Simulation summary

At the HLE17 level, ordered Hf0.5Ti0.5N (0 0 1) in I4_1/amd (6.5 Å slab) (remark: doubtful: the run may have ended in a false, metastable or unconverged electronic or spin state) shows a WF of 3.38 eV.
At the r2SCAN+D3(BJ) level, Pd4Au3Sn (1 0 0) in I4/mmm (10.4 Å slab) shows a WF of 4.85 eV.
According to SOGGA, the (010) surface of TaCo in Cmcm (4.1 Å film) has a WF of 3.81 eV.
According to DFT-PBEsol, NbW2Mo3 (0 1 0) in Cmmm (19.0 Å slab) has a WF of 4.04 eV.
According to DFT-PBEsol, YAu2 (0 0 1) in I4/mmm (17.9 Å slab) has a WF of 4.78 eV.
At the DFT (r2SCAN) level, a (101) film of TaRu5Si4 (about 9 Å thick (on the ordered crystal's own axes), with Mo for the outermost Ru) shows a WF of 4.59 eV.
At the HSEsol+SOC level, Mg6In2Ga (10-10) in P-62m (13.9 Å slab) shows a WF of 3.98 eV.
At the hybrid DFT (HSE06) level, LaSc2Al2 (1 0 0) in P4/mbm (17.0 Å slab) shows a WF of 3.99 eV.
At the hybrid DFT (HSE06) level, AgCu5 (1 1 0) in Amm2 (4.4 Å slab) shows a WF of 4.10 eV.
At the DFT (r2SCAN) level, TiPd4 (1 1 0) in I4/m (13.1 Å slab) shows a WF of 4.37 eV.
At the DFT (LDA) level, ordered Ba0.5Sr0.25Ca0.25 (1 1 0) in F-43m (16.6 Å slab) shows a WF of 2.69 eV.
At the DFT-PBEsol level, CaNbRh2 (1 1 0) in P4/mmm (6.7 Å slab) shows a WF of 3.71 eV.